OH⁻-mediated Si–N bond breaking in the Si(OH)3-NH2 cluster model of silicon nitride in water, no further explicit waters, etchant at 1 mol/L, associative path
functional: DLPNO-CCSD(T)/CBS//B3LYP-D4 plus ωB97M-V/SMD solvation
remark: this method missed its lab check; in ωB97M-V/SMD it lies below a neighboring minimum, so is no barrier from that side; with so few waters the separated reactants lie too high, so the etchant seems too reactive
G(TS2) − G(separated reactants) for the Si–N bond-breaking step at 25 °C: -19.8 kJ mol⁻¹

adsorbed SiF2 on hydroxylated alpha-Al2O3(0001), 15.3 bridging OH/nm², coverage 0.73 per nm², intact
functional: ωB97M-V//r2SCAN+rVV10
remark: not checked against measurements
adsorption energy, negative when adsorption is favourable: -1.36 eV

gas-phase reaction Ru(EtCp)(dmpd) → Ru(dmpd) + EtCp, dmpd: 2,4-dimethylpentadienyl
functional: a collision-limit estimate on ωB97M-V//PBE0-D3(BJ) with Lindemann falloff
remark: not checked against measurements
log10 of the upper-bound first-order rate constant (s⁻¹) at 300 °C under 100 Pa of N2: -25.2

α-cristobalite SiO2(101) with 4.9 single silanols per nm², reaction O-SiMe2(NMe2)* + O3 → O-SiMe2(NMeCH2-OOOH)* (oxidant's insertion; following O-H* + SiMe2(NMe2)2 → O-SiMe2(NMe2)* + HNMe2; the grafted Si is bonded to one O of the surface), 1.63 nm² cell
functional: r2SCAN+rVV10
remark: not checked against measurements; a lower path may exist; one determinant describes ozone poorly; the surface has already gained unpaired spins
activation energy with respect to the adsorbed reactant: 0.13 eV

formation of Al(CH3CH(CH2)CH3)* and (Cp)* from Al(CH3CH(CH2)CH3)(Cp)* on IrAl(110) with a terminating layer of Al and Ir atoms
functional: r2SCAN+rVV10//rev-vdW-DF2
remark: the same calculation in rev-vdW-DF2 missed its lab check; the saddle is mainly another motion than the bond's breaking
activation energy (E_a) relative to the adsorbed reactant state: 0.79 eV

amorphous In-Zn oxide (In:Zn = 1:3), O atom (bonded to 1 In and 4 Zn; to 1 In and 3 Zn without the defect; 3.36 Å from the defect) at an O vacancy (charge +2; the missing O was bonded to 2 In and 2 Zn; nearest metals In at 1.6 Å, Zn at 2.8 Å, In at 2.8 Å, Zn at 3.2 Å and Zn at 3.2 Å)
functional: HSE06 on r2SCAN geometries
remark: such values missed their lab check; a learned potential made the glass; includes a lasting rearrangement of the glass
¹⁷O NMR quadrupolar coupling parameter C_Q: 2.20 MHz

reaction in which H2O2 in water oxidizes the gallium–phosphorus bond of the GaP model cluster Ga(OH)2(H2O)-PH2, 3 further explicit waters, etchant at 1 mol/L, multistep oxidation
functional: ωB97M-V/SMD//B3LYP-D4
remark: this method missed its lab check; probably too high, as this functional overestimates saddles with a long O-O bond; the metal has fewer neighbors than in many solids, so may react far more easily than its film; the metal may hold too few waters; ωB97M-V's barriers on metals are below measured ones
Gibbs free energy of activation ΔG‡ at 25 °C for the greatest climb from the reactants or any previously reached minimum: 119.8 kJ mol⁻¹
log10(k_Eyring/s⁻¹) per bond at 25 °C with 1 mol/L etchant: -8.2

amorphous HfO2 on an amorphous SiO2 substrate, Hf atom (bonded to 7 O at 2.03 to 2.33 Å; 0.2 Å into the amorphous HfO2 from the interface) in a stack
functional: r2SCAN ΔSCF on HSE06 geometries
remark: atoms' shifts narrowly missed their lab check; one small model of the interface; the frozen core made Hf's shifts 21% too large in test molecules
hafnium 4f binding energy minus its average over the interior of the amorphous HfO2 layer: 0.71 eV

clean (111) surface of iridium, C atom (bonded to 3 F, and to Ir of the surface) of intact adsorbed CF3, coverage 0.98 per nm²
functional: r2SCAN ΔSCF on r2SCAN+rVV10 geometries
remark: its lab check passed, but had no case like this
C 1s core-electron binding energy (CEBE) from E_F on a scale anchored to one measured line: 289.28 eV

hydroxylated wurtzite ZnO(0001), with 5.6 bridging OH per nm², band of the symmetric C-H stretch of CH3 bonded to Si (3 modes per cell) at the reacting site after the step O-H* + SiMe3(NMe2) → O-SiMe3* + HNMe2, 1.1 nm² cell
functional: PBEsol
remark: the slab has an unscreened polarization field; the product may have lower forms
average interatomic distance in the bonds that stretch: 1.105 Å

amorphous InGaZnO4 of low density (4.75 g/cm³), O atom (bonded to 2 Ga and 1 Zn; 2.76 Å from the defect) at an O vacancy holding one H (charge -1; as H on metal; the missing O was bonded to 2 In and 1 Ga; nearest metals Ga at 1.7 Å, In at 1.9 Å, Ga at 3.3 Å, Zn at 3.6 Å and In at 3.7 Å)
functional: r²SCAN
remark: such values missed their lab check; a learned potential made the glass; it may ionize in a larger cell; metals trap two of the electrons, and in HSE06 such forms are almost never as stable as charge +1
¹⁷O NMR quadrupolar coupling parameter C_Q: 5.05 MHz
quadrupole asymmetry parameter η: 0.44

aqueous cleavage of the Si-H bond of SiH(SiH3)2-H (a cluster model of silicon) by HF with H3O⁺, 3 further explicit waters, etchant at 1 mol/L, its parts already together, direct path with no adduct
functional: r2SCAN-D4/SMD//B3LYP-D4
remark: this method missed its lab check
free energy of the pre-reaction complex with respect to the isolated reactants at 25 °C: 31.4 kJ mol⁻¹
Gibbs energy of activation Δ‡G from separated reactants (silicon–fluorine bond formation, silicon–hydrogen bond cleavage and 3 hydrogen transfers, T = 25 °C): 91.4 kJ mol⁻¹
G(product complex) − G(separated reactants) at 25 °C: -22.9 kJ mol⁻¹